First-principles data

Compound & Symmetry & Case & Functional & Result \\
\hline
Al3N2As & #119 & (001) in-plane biaxial strain of -1.5% & GGA-PBEsol & density of states within about 0.2 eV of the Fermi energy 0.174 states/eV per atom; ΔE vs. the undeformed cell 0.652 meV per atom; avg. in-plane stress (+ = tension) -0.635 GPa \\
Co3Cu & #194 & - & EAM (force field) & K0 173 GPa \\
Cd3Zn3S2Se4 & #6 & (001) in-plane biaxial strain of -0.8% & GGA-PBEsol & average electron effective mass 0.09 m₀ \\
La4PtO8 & #65 & - & HSE06 & longest O bond length in the first coordination shell 2.184 Å \\
VMnPd6 & #123 & at 10 GPa & PBEsol+SOC & magnetic moment per atom 0.6 Bohr magnetons per atom \\
Bi2Y2Te3S3 & Pm & - & r2SCAN+D3(BJ) & average electron effective mass 0.42 m₀ \\
Ta5W & #164 & - & r²SCAN & mass per unit volume 17.05 g/cc; mean nearest-neighbor separation 2.827 Å; unit-cell parameter a 4.641 Å; lattice parameter c 5.686 Å; average nearest-neighbor distance at the 8-coordinate W site 2.831 Å \\
W2Fe6SiGe3 & I4mm & +2.4% biaxial strain in the (001) plane & r²SCAN & density of states within about 0.4 eV of the Fermi energy 0.556 states/eV per atom; avg. in-plane stress (+ = tension) 9.488 GPa \\
C4O2S4 & #14 & - & HSE06+D3 & average electron effective mass 1.78 m₀ \\
VNiCl4I2 & #12 & - & LDA & magnetic moment per atom 0.0 Bohr magnetons per atom \\
ordered ZrS1.5Se0.25Te0.25 & #156 & - & LAK & density of states within about 0.4 eV of the Fermi energy 0.230 states/eV per atom \\
Ir5Ge2Si3 & P2/m & at 4.5 GPa & r²SCAN & density of states within about 0.2 eV of the Fermi energy 0.322 states/eV per atom \\